When TbPdSb2 (P4/nmm) is calculated with r2SCAN, the reflectivity at 450 nm is 46 %, the reflectivity at 550 nm is 42 %, the reflectivity at 633 nm is 58 % and the reflectivity at 650 nm is 60 %.
We ran r²SCAN+rVV10 on Pb8TlO4Br9 (P4/n) and found that its distance between the nearest lead and oxygen atoms is 2.27 Å, its distance between the nearest lead and bromine atoms is 2.91 Å and its distance between the nearest thallium and bromine atoms is 3.42 Å.